Compound  Space group  Theory  Spin polarization of the current [%]
orthorhombic Cu2F8NaSn  Cmmm  r2SCAN+U  -100
monoclinic Cl6Cu2K2Rb  C2/m  r2SCAN+U+rVV10  -100
tetragonal Cu2EuKTe4  P4mm  r2SCAN+rVV10  -41
monoclinic K2MnSe6U2  C2/m  r2SCAN+rVV10  100
monoclinic MnPaS6Sr2  P21/c  r²SCAN  100
monoclinic Cl8NSc5  C2/m  r²SCAN  23
EuMg5Sb4  P-3m1  r2SCAN+rVV10  96
K2Ni2USe4  P-1  r²SCAN  100